Formula; Symmetry; Functional; Volume per atom [Å³ per atom]
CTe2; Pnma; PBEsol+D3(BJ); 26.1